Q: What does PBEsol give for monoclinic Al₄In₂NP₅ in Cm, #8?
A: The ΔE_f is -0.4 eV atom⁻¹.

Task: estimate the PW91 result for tetragonal Al₂PtRh in P4/mmm, #123.
Answer: mean density of states in a window of roughly ±0.2 eV centred on E_F 0.396 states/eV per atom and average Fermi velocity 6.257 10⁵ m/s